Simulation summary

crystal	symmetry	system	theory	remark	work function φ [eV]
NpNi2Ge2	I4/mmm	(100) surface, 6.0 Å film	PBEsol+SOC	not the ground state; doubtful	4.01